At the SevenNet-0 (machine-learned potential) level, the (100) surface plane of CoIr2Mo (I4/mmm, #139) (7.6 Å film) shows a surface energy per unit area of 2.61 J m-2. According to PET-OMAD-S (machine-learned potential), Pt4As7N (R3, #146) has a bulk modulus of 143 GPa. At the r²SCAN level, a neutral O vacancy (3-fold site) in BaFeS2O8 (P-3) (36-atom cell) shows a net spin magnetic moment per cell of 12 Bohr magnetons and a largest on-site spin moment of 3.531 Bohr magnetons. According to HSE06, a neutral Al_As center in AlIn4P3As2 (Imm2, #44) (30-atom cell) has a calculated largest energy gap near the Fermi level of 0.381 eV and a calculated HOMO-LUMO energy gap ΔEHL of 0.000 eV. According to r²SCAN, CuCNSe (R3m, #160) has a direction-averaged hole mass mh (harmonic mean) of 0.531 m_0. According to PBEsol, a neutral As vacancy (site 2 of 2) in La5YAs6 (C2/m) (36-atom cell) has a DOS within ~0.4 eV of EF of 0.275 states/eV per atom. According to r²SCAN, BaPdTe (I41md) has a direction-averaged hole mass mh (harmonic mean) of 0.266 m_0. At the r2SCAN+rVV10 level, the (110) surface plane of CuNi2Ti (P4/mmm, #123) (4.3 Å film) shows an electron work function of 4.59 eV. According to BLYP, Cu4KS3 (P4/mmm, #123) has a DOS within ~0.4 eV of EF of 0.500 states/eV per atom. At the optPBE-vdW level, Ag2GeSbS4 (Pmn2_1, #31) (remark: doubtful: it includes the strain energy of another functional's geometry) shows a formation enthalpy of -0.23 eV per atom. At the r²SCAN level, the (010) surface plane of NiRhMg2Sb2 (Ibam, #72) (18.6 Å film) shows a surface energy per unit area of 0.65 J m-2. At the HISS level, the (11-20) surface plane of CdTlSbBr6 (P312, #149) (7.1 Å film) shows a calculated electronic band gap of 4.43 eV.